Simulation summary

elementary step Al(C2H5)3F* + IrF5* → Al(C2H5)2F* + Ir(C2H5)F5* on Al/Ir-terminated IrAl(110) / rev-vdW-DF2 (remark: this method missed its lab check; a bond is so stretched that an adsorbate may be little more than its pieces; a lower path, on which other bonds change too, may exist; a lower minimum lies just before the saddle; only an estimate, as no saddle converged; further bonds break past the saddle) / activation barrier from the separately adsorbed reactants: 2.21 eV
P42/nmc tetragonal ZrO2, Sc on 6.25% of cation sites, compensating O vacancies on 1.56% of O sites, on a (111) polar-phase template at -3% epitaxial strain, in its own energetically favored orientation, one Zr30Sc2O63 quasirandom configuration / DFT (r2SCAN) (remark: not checked against measurements; the tetragonal cell is distorted, and is tetragonal only on average) / calculated band gap (counting any defect levels): 4.20 eV
HfO2 in the polar orthorhombic Pca2_1 structure with Ta replacing 12.5% of the cations and 3.12% of the cation sites left empty for charge compensation, mechanically free, single Hf27Ta4O64 SQS, monodomain, long axis as 1, polarization as 3, sign of P taken from the fluorite reference / DFT (r2SCAN) (remark: not checked against measurements) / elastic constant C44: 89 GPa / elastic constant C55: 87 GPa / elastic constant C66: 128 GPa
3C-SiC [#216], N at the C position adjacent to a C monovacancy, 3C polytype, charge 0, spin 1/2, about Cs symmetry, nucleus: Si with 4 C at 1.88 to 1.89 Å, 3.05 Å from the atom with the most spin, mean of 2 alike / r2SCAN on HSE06 geometries (remark: the isotropic part lacks core polarization) / isotropic ²⁹Si hyperfine coupling a: -9.83 MHz / axial ²⁹Si hyperfine coupling b (A∥ = a + 2b): -1.38 MHz
CH3-terminated amorphous SiO2 (4.1 Si-CH3 nm⁻²), C atom (in a molecule with no bond to the surface; bonded to 3 H and C; one of 4 alike) of intact adsorbed SiH2(NEt2)2, adsorbed at an areal density of 0.69/nm² / PBEsol ΔSCF on r2SCAN+rVV10 geometries (remark: its lab check passed, but had no case like this; one small patch, and a learned potential made the glass) / core-level C 1s binding energy (from the vacuum level of the adsorbate-free surface, calibrated to one measured line): 289.08 eV
monoclinic InAl7N8 [#8], Zn at the Al position, atomically ordered alloy, substitution at the 4b Wyckoff site, 4 neighbouring N atoms, average site–N distance 1.90 Å / DD-RSH-CAM (remark: a lower state may be missing; this method missed its lab check) / transition level above valence band (+1/0): 0.45 eV / transition level below conduction band (+1/0): 4.77 eV / transition level above valence band (0/-1): 1.40 eV / transition level below conduction band (0/-1): 3.83 eV
reaction Al(N(CH3)2)* → Al* + N(CH3)2* on Al/Ni-terminated NiAl(110) precovered with 6.4 O per nm², simulation cell of 0.94 nm² in the surface plane / r2SCAN+rVV10//rev-vdW-DF2 (remark: this method puts whole depositions too far uphill; the search may have missed a lower arrangement of the layer) / reaction energy (each species adsorbed separately): 0.98 eV
dissociative ionization of gaseous RuO(OH) into Ru(OH) + O⁺ + 2 e⁻ by electron impact / r2SCAN-D4//ωB97X-D3(BJ) (remark: not checked against measurements; a ground state's spin is unsure) / thermochemical threshold energy at 0 K: 19.12 eV
amorphous multicomponent oxide with In, Ga and Zn cations in a mole ratio of 4:2:3, O atom (neighbours Ga at 1.93 Å (which has 5 O), Zn at 2.02 Å (5 O), In at 2.24 Å (6 O), In at 2.26 Å (6 O)), defect-free, melt-quenched sample 2 / r2SCAN ΔSCF (remark: not checked against measurements; a learned potential made the glass) / core-level O 1s binding-energy shift (relative to its element's mean in the defect-free film): -0.35 eV
H3O⁺-assisted hydrolysis of Al(OH)2(H2O)–SbH2 (a cluster mimicking AlSb) at the Al–Sb bond in water, microsolvated by 3 additional H2O, c(etchant) = 1 mol/L, bond hydrolysis / r2SCAN-D4/SMD//B3LYP-D4 (remark: this method missed its lab check; the change with temperature is unreliable; the metal has fewer neighbors than in many solids, so may react far more easily than its film; the metal may hold too few waters; ωB97M-V's barriers on metals are below measured ones) / log10 of the Eyring rate per bond in s⁻¹ (80 °C, 1 mol/L of etchant): 7.2 / log10 of the Eyring rate per bond in s⁻¹ (160 °C, 1 mol/L of etchant): 6.9
the reaction Rh(acac)* → Rh* + acac* on Al/Rh-terminated RhAl(110), acac: acetylacetonate / rev-vdW-DF2 (remark: an earlier saddle may be higher) / Rh-O distance in the transition state (breaking bond): 3.57 Å / magnitude of the transition state's imaginary frequency (rigid slab): 58 cm-1 / net Bader charge on the adsorbate in the transition state: -1.75 e / zero-point correction to the forward barrier: -0.01 eV
intermediate in the aqueous cleavage of the Si-O bond of Si(CH3)(OCH3)(CH2OC(O)(C(CH3)(=CH2)))-OCH3 by OH⁻, 3 further explicit waters, etchant at 1 mol/L, associative path; at this point: adduct / B3LYP-D4/C-PCM / Si-O distance (bond to the leaving group): 1.867 Å
β-Ga2O3:Mo (C2/m) with [Mo] = 1.6×10²¹ cm⁻³ (4.17% of the Ga sites), uncharged dopants in a regular array, each next to 6 oxygen atoms, r2SCAN lattice as before doping, SOC ignored / LAK on r2SCAN geometries (remark: not checked against measurements) / mean energy of the minority-spin Mo d level in the conduction band (above the valence band edge): 5.81 eV / bottom of the minority-spin Mo d level in the conduction band (above the valence band edge): 5.47 eV / top of the minority-spin Mo d level in the conduction band (above the valence band edge): 6.11 eV / filling of the minority-spin Mo d level in the conduction band: 0.0 % / share on Mo of the minority-spin Mo d level in the conduction band: 71 %
CH2NH_ads → CHNH_ads + H_ads on silicon-terminated tetragonal WSi2(112) / rev-vdW-DF2 (remark: not checked against measurements) / reaction energy (each species adsorbed separately): 0.22 eV
organosilicate glass (SiCOH) with CH2 as a quarter of its bridges / r2SCAN on r2SCAN+rVV10 cells (remark: the glass is a bond-switching model) / static dielectric constant: 3.51 / electronic dielectric constant: 2.25
NH2/NH-terminated amorphous Si3N4 (4.3 NH2/nm², 4.3 NH/nm²), MoO2Cl2 adsorbed on a full inhibitor layer of butyltrihydroxysilane (bound by Si(nBu)(OH)3 + NH2* → SiC4H11O3* + NH3; 3.4 per nm²), less one molecule per cell,, lateral cell area: 1.16 nm² / r2SCAN+rVV10 (remark: not checked against measurements; one patch of a glass that a learned potential made; the reference layer relaxed to a lower form; the slab has a lower form) / molecular adsorption energy (negative if bound): -1.30 eV